FrYHgSe3 in Cmcm, #63 | r²SCAN+rVV10 | Y 4d PDOS per atom integrated over occupied states: 1.8 | Hg 5d PDOS per atom integrated over occupied states: 9.9 | normalized first moment of the occupied Hg 5d projected density of states about the VBM: -6.67 eV | Se 4p PDOS per atom integrated over occupied states: 4.9 | normalized first moment of the occupied Se 4p projected density of states about the VBM: -1.76 eV
C3H6CdO6 in C2/c | r²SCAN+rVV10 | O 2p PDOS per atom integrated over occupied states: 4.9 | normalized first moment of the occupied O 2p projected density of states about the VBM: -3.23 eV
PuPO in Cmcm, #63 | r2SCAN | O 2p PDOS per atom integrated over occupied states: 4.7 | mean energy of the filled oxygen 2p states measured from the Fermi level: -4.78 eV
(NO2)ClO4 in C2/c, #15 | r²SCAN+rVV10 | N 2p PDOS per atom integrated over occupied states: 2.2 | normalized first moment of the occupied N 2p projected density of states about the VBM: -11.24 eV | Cl 3p PDOS per atom integrated over occupied states: 1.4 | normalized first moment of the occupied Cl 3p projected density of states about the VBM: -7.02 eV | O 2p PDOS per atom integrated over occupied states: 4.3 | normalized first moment of the occupied O 2p projected density of states about the VBM: -3.79 eV
Y3BiO7 in P-1, #2 | r2SCAN | Y 4d PDOS per atom integrated over occupied states: 1.1 | normalized first moment of the occupied Y 4d projected density of states about the VBM: -2.19 eV | Bi 6s PDOS per atom integrated over occupied states: 1.0 | normalized first moment of the occupied Bi 6s projected density of states about the VBM: -8.70 eV | Bi 6p PDOS per atom integrated over occupied states: 1.1 | normalized first moment of the occupied Bi 6p projected density of states about the VBM: -4.05 eV
La3Rh2Zn in P4/mmm | r2SCAN | La 5d PDOS per atom integrated over occupied states: 2.3 | mean energy of the filled lanthanum 5d states measured from the Fermi level: -2.16 eV | La 4f PDOS per atom integrated over occupied states: 0.2 | mean energy of the filled lanthanum 4f states measured from the Fermi level: -1.66 eV | Rh 4d PDOS per atom integrated over occupied states: 8.4 | mean energy of the filled rhodium 4d states measured from the Fermi level: -2.21 eV
CrNbTe5 in P21/m | r²SCAN+rVV10 | Cr 3d PDOS per atom integrated over occupied states: 4.9 | mean energy of the filled chromium 3d states measured from the Fermi level: -2.19 eV | Nb 4d PDOS per atom integrated over occupied states: 4.3 | mean energy of the filled niobium 4d states measured from the Fermi level: -3.01 eV | Te 5s PDOS per atom integrated over occupied states: 1.8 | mean energy of the filled tellurium 5s states measured from the Fermi level: -11.53 eV
HfZr2InC in P4/mmm, #123 | r2SCAN | Hf 5d PDOS per atom integrated over occupied states: 2.9 | mean energy of the filled hafnium 5d states measured from the Fermi level: -2.63 eV | Zr 4d PDOS per atom integrated over occupied states: 3.0 | mean energy of the filled zirconium 4d states measured from the Fermi level: -2.49 eV | In 5s PDOS per atom integrated over occupied states: 1.1 | mean energy of the filled indium 5s states measured from the Fermi level: -6.65 eV